DFT results

DFT (LDA) predicts that polar orthorhombic (Pca21) Hf0.5Zr0.5O2 with Sc on 12.5% of the cation sites and compensating vacancies on 3.12% of the O sites ((111) film at 0% biaxial strain, one quasi-random Hf14Zr14Sc4O62 cell, uniform polarization reversal with oxygen crossing the cation planes, through Pbcm) (remark: the same calculation in r2SCAN+rVV10 missed its lab check; real films switch at far lower fields) has an intrinsic coercive field for forward switching, from the steepest slope of the energy path of 20.1 MV/cm and an intrinsic coercive field for backward switching, from the steepest slope of the energy path of 18.1 MV/cm.
DFT (LDA) gives wurtzite Zn$_{0.67}$Mg$_{0.33}$O doped with 4.17% Sr on the cation sites (stress-free, single Zn$_{30}$Mg$_{16}$Sr$_2$O$_{48}$ special quasirandom structure, collective polarization reversal through the hexagonal-BN-like intermediate) (remark: the same calculation in r2SCAN+rVV10 missed its lab check; real films switch at far lower fields) an intrinsic coercive field for forward switching, from the steepest slope of the energy path of 11.9 MV/cm and an intrinsic coercive field for backward switching, from the steepest slope of the energy path of 12.6 MV/cm.
DFT (LDA) gives Sc/V co-substituted Pca2₁ ZrO$_2$ (Sc on 9.38% of cation sites, V on 9.38% of cation sites) (cell relaxed to zero stress, single Zr$_{26}$Sc$_3$V$_3$O$_{64}$ SQS, all units switched together through Pbcm, oxygen penetrating the cation planes) (remark: the same calculation in r2SCAN+rVV10 missed its lab check; real films switch at far lower fields) an intrinsic coercive field for forward switching, from the steepest slope of the energy path of 12.5 MV/cm and an intrinsic coercive field for backward switching, from the steepest slope of the energy path of 9.4 MV/cm.
DFT-PBEsol gives polar orthorhombic Hf$_{0.75}$Zr$_{0.25}$O$_2$ (space group 29) with a cation-site Si fraction of 6.25% (stress-free, single Hf$_{23}$Zr$_7$Si$_2$O$_{64}$ special quasirandom structure, collective polarization reversal through the nonpolar tetragonal intermediate) (remark: the same calculation in r2SCAN+rVV10 missed its lab check; the tetragonal structure is distorted; real films switch at far lower fields) an intrinsic coercive field for forward switching, from the steepest slope of the energy path of 31.8 MV/cm and an intrinsic coercive field for backward switching, from the steepest slope of the energy path of 9.3 MV/cm.
DFT-r2SCAN gives Hf$_{0.5}$Zr$_{0.5}$O$_2$:Zn (Pca2₁, 3.12% cation-site substitution, 1.56% of O sites vacant for charge balance) ((001) layer under equibiaxial strain of -2%, one Zr$_{16}$Hf$_{15}$ZnO$_{63}$ special quasi-random cell, domain-wall-free switching with interchange of spacer and polar sublayers) (remark: the same calculation in r2SCAN+rVV10 missed its lab check; real films switch at far lower fields) an intrinsic coercive field for forward switching, from the steepest slope of the energy path of 12.6 MV/cm and an intrinsic coercive field for backward switching, from the steepest slope of the energy path of 10.5 MV/cm.
r2SCAN+rVV10 predicts that Ba/Mo co-substituted Pca2₁ ZrO$_2$ (Ba on 3.12% of cation sites, Mo on 3.12% of cation sites) (stress-free, single Zr$_{30}$BaMoO$_{64}$ special quasirandom structure, collective polarization reversal through the nonpolar tetragonal intermediate) (remark: this method missed its lab check; real films switch at far lower fields) has an intrinsic coercive field for forward switching, from the steepest slope of the energy path of 7.4 MV/cm and an intrinsic coercive field for backward switching, from the steepest slope of the energy path of 7.6 MV/cm.
DFT-r2SCAN predicts that polar orthorhombic (Pca21) HfO2 with Sr on 6.25% of the cation sites and compensating vacancies on 3.12% of the O sites ((001) film at 0% biaxial strain, one quasi-random Hf30Sr2O62 cell, uniform polarization reversal through the tetragonal structure) (remark: the same calculation in r2SCAN+rVV10 missed its lab check; the tetragonal structure is distorted; real films switch at far lower fields) has an intrinsic coercive field for forward switching, from the steepest slope of the energy path of 15.1 MV/cm and an intrinsic coercive field for backward switching, from the steepest slope of the energy path of 5.5 MV/cm.
r2SCAN+rVV10 gives Hf$_{0.75}$Zr$_{0.25}$O$_2$:Y (Pca2₁, 12.5% cation-site substitution, 3.12% of O sites vacant for charge balance) (stress-free, single Hf$_{21}$Zr$_7$Y$_4$O$_{62}$ special quasirandom structure, collective polarization reversal through the nonpolar tetragonal intermediate) (remark: this method missed its lab check; real films switch at far lower fields) an intrinsic coercive field for forward switching, from the steepest slope of the energy path of 8.2 MV/cm and an intrinsic coercive field for backward switching, from the steepest slope of the energy path of 3.3 MV/cm.